We ran DFT (r2SCAN) on BiCuSnS4 (Imma) and found that its unscreened plasma frequency is 0.31 eV, its root-mean-square Fermi velocity is 1.97 ×10⁵ m/s, its minimum plasma frequency is 0.26 eV, its highest plasma frequency ωp in any direction is 0.37 eV and its ρλ product along the best axis is 940 ×10⁻¹⁶ Ω m².
When CsK2F3 (P-3m1, #164) is calculated with DFT (r2SCAN), the ΔE(VB1–VB2) is 0.00 eV.
We ran r²SCAN+rVV10 on ZnGa2Te3S (P1, #1) and found that its enthalpy of formation is -0.53 eV/atom.
We ran DFT (r2SCAN) on CoPd5As (P4/mmm, #123) and found that its site-resolved magnetic moment (Co) is 2.46 μB.
We ran r²SCAN+rVV10 on Ag3TiTe4 (P-43m, #215) and found that its DOS at the Fermi level (SOC included) is 0.86 per eV per atom.
When MgSnF4 (Cmc21, #36) is calculated with r²SCAN + SOC, the valence-band spin splitting is 6 meV and the magnitude of the conduction-band spin splitting is 1 meV.
We ran r²SCAN+rVV10 shifted to the HSE06 gap on C8H10N8O4Zn2 (C2/c) and found that its direct absorption onset at α = 1 μm⁻¹ is 5.38 eV, its calculated absorption threshold measured from the band-gap energy is 0.00 eV, its direct absorption onset at α = 10 μm⁻¹ is 5.48 eV, its direct absorption coefficient at 589 nm is 0.00 per μm and its ideal PCE at 0.5 μm absorber thickness (direct transitions only) is 0.0 %.
When YMgGe (I4/mmm, #139) is calculated with DFT (r2SCAN), the average interband ε₂ between 800 and 2500 nm is 21.
When Ba4ZrTi3O12 (R-3m, #166) is calculated with DFT (r2SCAN), the average Bader charge of Ba is 1.60 e, the average Bader charge of Zr is 2.66 e, the average Bader charge of Ti is 2.28 e and the average Bader charge of O is -1.33 e.
We ran DFT (r2SCAN) on Zr2Ru12P7 (P-6, #174) and found that its average Bader charge of Zr is 1.79 e, its average Bader charge of Ru is -0.10 e and its average Bader charge of P is -0.34 e.
When SeI3 (C2/m, #12) is calculated with r²SCAN+rVV10, the selenium electric field gradient (Vzz) is -26.9 ×10²¹ V/m² and the EFG asymmetry parameter η at the Se site is 0.98.
When SrPdSn (C2/m, #12) is calculated with DFT (r2SCAN), the avg. Bader vol. (Sr) is 20.6 Å^3, the avg. Bader vol. (Pd) is 26.4 Å^3 and the avg. Bader vol. (Sn) is 33.1 Å^3.
We ran DFT (r2SCAN) on Y4Se7 (P-42m, #111) and found that its resistivity × MFP, worst axis is 482 ×10⁻¹⁶ Ω m².
We ran DFT (r2SCAN) on CaPd4As2 (P42/mnm, #136) and found that its calcium electric field gradient (Vzz) is -1.42 ×10²¹ V/m², its EFG asymmetry parameter η at the Ca site is 0.45, its magnitude of the Ca quadrupole coupling constant is 1.41 MHz, its Ca NQR frequency ν_NQR (highest line) is 0.295 MHz, its arsenic electric field gradient (Vzz) is -5.00 ×10²¹ V/m² and its EFG asymmetry parameter η at the As site is 0.97.
When CuTe2 (copper ditelluride) (P-3m1, #164) is calculated with r²SCAN+rVV10, the distance between the nearest copper and tellurium atoms is 2.69 Å.
When Zn3Mn2Ta4O16 (P1) is calculated with r²SCAN+U, the C11 is 250 GPa, the C12 is 91.7 GPa, the C13 is 72.8 GPa, the C22 is 224 GPa, the C23 is 102 GPa and the C33 is 186 GPa.